Simulation summary

We ran RPBE//rev-vdW-DF2 on the decomposition of surface-bound NH2NH to surface-bound NHNH and hydrogen adatom on Mo(321) and found that its forward activation barrier from the adsorbed reactant is 0.94 eV.

When the reaction O-H* + Hf(MeCp)2Me2 → O-Hf(MeCp)2Me* + CH4 (Hf(MeCp)2Me2 = dimethylbis(methylcyclopentadienyl)hafnium) at a full inhibitor layer of acetic acid (bound by AcOH + OH* → C2H3O2* + H2O; 3.4 per nm²) on amorphous SiO2 with 4.1 OH per nm² (1.45 nm² cell, gas at 10 Pa) is calculated with transition-state theory on HSE06-D3(BJ)//r2SCAN+rVV10 (remark: not checked against measurements; a spectator ligand has slipped on or left its metal; one patch of a glass that a learned potential made; the slab has a lower form; with estimated vibrations), the log10 of net reaction events per site per second at 150 °C, disregarding competing reactions is -12.6, the log10 of net reaction events per site per second at 250 °C, disregarding competing reactions is -10.6 and the log10 of net reaction events per site per second at 350 °C, disregarding competing reactions is -9.3.

When the SiO_ads → O_ads + Si_ads step on the Si-terminated TaSi2(10-12) surface is calculated with RPBE//rev-vdW-DF2, the forward activation barrier from the adsorbed reactant is 0.41 eV and the transition-state level on the energy profile, with the gas-phase reactant as zero is -1.63 eV.

We ran DD-RSH-CAM on Mg in an interstitial position (Mg_i) in alpha-BeO (remark: this charge state isn't settled) and found that its minimum Mg–O interatomic distance in charge state -4 is 1.88 angstrom.

When a Ga atom (bonded to 4 O at 1.81 to 1.89 Å) in amorphous In-Ga-Zn oxide (In:Ga:Zn = 3:2:1) (defect-free, quenched sample 1) is calculated with r²SCAN (remark: such values missed their lab check; a learned potential made the glass), the nuclear quadrupole coupling constant C_Q of ⁷¹Ga is -14.2 MHz and the asymmetry η_Q of the quadrupole coupling tensor is 0.45.

When the reaction Si-N + NH3 → Si-NH2 + H-N of one molecule with one Si-N bond in amorphous Si4O5N2 (at one 1.81 Å bond picked for a low transition state, with the attacked Si bonded to 2 O and 2 N, and the leaving N to 3 Si at angles of 86° and 150° to the bond) is calculated with r2SCAN+rVV10 (remark: a learned potential made the glass), the ΔE_ZPE at the TS (vs. free gas + empty glass) is 0.10 eV and the zero-point energy correction to the reaction energy (relative to the free gas and the empty glass) is 0.11 eV.

When gaseous 1,3-C4H6 (name: 1,3-butadiene) is calculated with ωB97X-D3(BJ), the Hirshfeld group charge of each CH2 is 0.01 e and the Hirshfeld group charge of each CH is -0.01 e.

We ran r2SCAN+rVV10 on In-doped layered hexagonal AlN (33.3% of cation sites, layers held flat) (in-plane cell vectors of the wurtzite phase's (0001) plane scaled by -3% biaxial strain, one special quasi-random Al32In16N48 cell) and found that its volume per cation is 24.65 Å³, its lattice parameter ratio c/a is 1.831 and its half the trace of the in-plane stress tensor (tensile positive) is -19.0 GPa.